{"formula": "Ga3AlSb4", "sg": "P-43m", "xc": "PBE+D3", "bulk modulus [GPa]": 51}
{"formula": "Ni4CoGd", "sg": "Cmmm", "xc": "DFT-PBEsol", "density of states within about 0.4 eV of the Fermi level [states/eV per atom]": 1.218, "spin polarisation near the Fermi level [%]": -41.20, "largest spin moment on one atom [μB]": 6.832, "energy of mixing from GdNi5 and GdCo5 in the P6/mmm structure [meV/atom]": 11.44}
{"formula": "Cd2Na5As3", "sg": "I4/mmm", "case": "Ba atom occupying a Na lattice site (11-fold site), dopant: Ba, 20%", "xc": "DFT (r2SCAN)", "density of states within about 0.4 eV of the Fermi level [states/eV per atom]": 0.265}
{"formula": "V2CdZnO7", "sg": "C2", "xc": "DFT-PBEsol", "elastic Debye temperature [K]": 328.3}
{"formula": "GeO2", "sg": "Pa-3", "xc": "DFT-PBE", "formation energy [eV/atom]": -1.37, "expt.": "GeO2 (phase not stated): formation enthalpy = -580 kJ/mol (298 K)"}
{"formula": "Al2CoRu", "sg": "R-3m", "xc": "DFT-PBEsol", "density of states within about 0.4 eV of the Fermi level [states/eV per atom]": 0.682}
{"formula": "Al2Ru2LaB", "sg": "P4/mmm", "case": "Pt atom occupying a Ru lattice site, 1-in-8 replacement", "xc": "DFT-PBEsol", "substitution energy [eV]": -0.34}
{"formula": "MoFeCuMg", "sg": "P4mm", "xc": "DFT-PBE", "density of states within about 0.2 eV of the Fermi level [states/eV per atom]": 0.654, "mean Fermi velocity [10⁵ m/s]": 3.416, "spin polarisation near the Fermi level [%]": -31.69, "largest spin moment on one atom [μB]": 2.415}
{"formula": "Si2GeSn(11-20) slab", "sg": "P3m1", "case": "6.1 Å layer with hydrogen surface passivation", "xc": "DFT-PBEsol", "electron affinity [eV]": 3.30}
{"formula": "α-quartz SiO2", "sg": "P3221", "case": "N substituting for O, 1 in 18", "xc": "DFT-PBEsol", "net spin moment of the cell [μB]": 1, "largest spin moment on one atom [μB]": 0.512}
{"formula": "Sn3Ge3Se3TeS2", "sg": "Amm2", "xc": "PET-OMAD-S (machine-learned potential)", "remark": "doubtful: the cell and its end members may not have kept one structure", "energy of mixing from SnGeSeTe and SnGeSeS in the Amm2 structure [meV/atom]": 6.906}
{"formula": "SnGe2Si9", "sg": "P31m", "xc": "GFN1-xTB (tight binding)", "shear modulus (Hill average) [GPa]": 40.41, "Young's modulus (Hill average) [GPa]": 104.2, "highest zone-centre vibration of the computed cell [cm⁻¹]": 453.9, "energy of mixing from SnSi3 and GeSi3 in the P3m1 structure [meV/atom]": -57.91, "Poisson's ratio (Hill average)": 0.289, "Vickers hardness (empirical estimate) [GPa]": 6.103}